Computed values

In3PO7 (#160); TASK; average electron effective mass 0.36 m_e
L12 Fe3Ga, +2% biaxial strain in the (001) plane; vdW-DF2; min. optical phonon freq. at Γ (imag. as negative) 147.4 1/cm
Cr5MoSi2 (#115); HSE06; formation enthalpy 0.4 eV per atom
ScMoSnN (#164); PET-OMAD-S (machine-learned potential); formation enthalpy -0.8 eV per atom
BaSr2CaTe4 (#65); GGA-PBEsol; mean atomic volume 36 Å³ per atom
Co2Zn2Ge (#164); r²SCAN; ρ(300 K) 16 uOhm cm
divanadium hydride (V2H) (#21), on the lattice of Ta2H; LDA; electronic density of states near the Fermi level (within about 0.2 eV) 0.880 states/eV per atom; mean carrier speed at the Fermi energy 2.491 10⁵ m/s
LaSc2Zn (#99); AM05; electronic density of states near the Fermi level (within about 0.2 eV) 1.400 states/eV per atom; mean carrier speed at the Fermi energy 2.015 10⁵ m/s
AuCu2SbS4 (#121); r²SCAN; a-axis length 5.527 Å; cell length c 10.81 Å; theoretical density 5.771 g/cm3; average nearest-neighbor distance 2.338 Å; shortest Au–neighbor distance in the first coordination shell 2.495 Å; distance from Au to its farthest first-shell neighbor 2.495 Å
K2NaLiSe2 (#115); HSE06; calculated minimum vertical band gap 3.356 eV
MgSnGe2O6 (#146); vdW-DF3-opt2; mean atomic volume 13 Å³ per atom
MgTaI4 (#166); rVV10; bulk modulus 24 GPa
ScGaAl2N4 (Pmm2), +2% biaxial strain in the (001) plane; WC; calculated minimum vertical band gap 2.676 eV
SrAl2O4 (Fd-3m); BLYP; directional harmonic mean hole mass ⟨1/m_h*⟩⁻¹ 2.056 m_e
InGa3BBi5 (#160); GGA-PBEsol; mean atomic volume 31 Å³ per atom
WMoRu3Ag3 (#38), on the lattice of WMoRu3Ir3; HSE06; electronic density of states near the Fermi level (within about 0.2 eV) 0.399 states/eV per atom
Sc2Zr2Cu (#139); HSE06; calculated bandgap 0.0 eV
NiSn4 (#139), -1.2% biaxial strain in the (001) plane; r²SCAN (remark: without LO-TO splitting); top zone-centre optical mode 178 1/cm
VCoSi (#216), +2.4% biaxial strain in the (001) plane, other dimensions held; PET-OMat-S (machine-learned potential); energy difference ΔE with respect to the unstrained lattice 19.68 meV atom⁻¹; direction-averaged in-plane stress σ_ip (positive for tension) 9.390 GPa
Pt2AgAu5 (#139); EAM (force field); mean atomic volume 16 Å³ per atom
CoNiCu (#99); HSE06; mean atomic volume 12 Å³ per atom
kesterite-type Li2CuPS4; GGA-PBEsol; elastic stiffness coefficient c33 61.64 GPa; elastic stiffness coefficient c44 30.13 GPa; ω_max(Γ) of the simulation cell 505.4 1/cm; Poisson's ratio (Hill) 0.325; longitudinal sound velocity v_l (polycrystalline) 5.243 km/s; S-wave velocity of the polycrystalline material 2.669 km/s
TaWTiC3 (#146); HSE12s; calculated bandgap 0.0 eV
CaRh3GaGe (#187); HISS+SOC; calculated bandgap 0.0 eV